{"compound": "4H-SiC", "system": "oxygen-for-carbon substitution (OC), 4H polytype, charge +1, spin 1/2, on the hexagonal site of C, about Cs symmetry, nucleus: Si with 3 C at 1.85 Å, with the most spin", "method": "r2SCAN on HSE06 geometries", "remark": "the isotropic part lacks core polarization", "²⁹Si isotropic hf coupling (A_xx + A_yy + A_zz)/3 [MHz]": -384, "²⁹Si anisotropic hyperfine parameter b (with A∥ = a + 2b) [MHz]": -62.8}
{"compound": "diamond cubic Si", "space_group": "Fd-3m", "system": "complex of antimony at a substitutional site and zinc at a substitutional site (SbSi–ZnSi), charge 0, spin 1/2, about Cs symmetry, nucleus: Si with 3 Si at 2.33 to 2.36 Å and 1 Zn at 2.40 Å, with the most spin, mean of 2 alike", "method": "PBEsol on HSE06 geometries", "remark": "probably depends on the cell's size; the isotropic part lacks core polarization", "²⁹Si isotropic hf coupling (A_xx + A_yy + A_zz)/3 [MHz]": -37.7, "²⁹Si anisotropic hyperfine parameter b (with A∥ = a + 2b) [MHz]": -14.0}